First-principles data

formula	case	functional	remark	transition-state energy referenced to the vapor-phase reactant [eV]
reaction Ir(CH2CHCHCH2)(Cp)* → Ir(cyclo[CCHCHCHCH])(CH2CHCHCH2)* + H* on Ir(111) precovered with 7.4 O per nm²	1.61 nm² cell	RPBE//rev-vdW-DF2	any barrier to entering the layer is left out	1.00
the reaction Mo(CH2CHCHCH2)3* → Mo(CH2CHCHCH2)2(CH2CHCHCH)* + H* on Mo(110) precovered with 9.1 NH per nm²	1.75 nm² cell	r2SCAN+rVV10//rev-vdW-DF2	the same calculation in rev-vdW-DF2 missed its lab check on clean surfaces' barriers; the layer has a lower arrangement that the search missed; the barrier may be too low, as DFT didn't follow the whole path; any barrier to entering the layer is left out	-0.81
H2O2* dissociating to OOH* + H* on Rh(111) at 2.5 Me-amd/nm²	1.57 nm² cell, Me-amd: N,N'-dimethylacetamidinate	RPBE//rev-vdW-DF2	any barrier to entering the layer is left out; a reactant or product has no intact minimum	0.60
HCOOH(a) → HCO(a) + OH(a) on oxygen-precovered ruthenium (0001) at 9.8 O nm⁻²	1.02 nm² cell	rev-vdW-DF2	this method missed its lab check on clean surfaces' barriers; the barrier may be too high, as the path starts above the reactants' lowest state; the layer rearranges into a higher form than its reference, and a lower one may exist; any barrier to entering the layer is left out	-0.06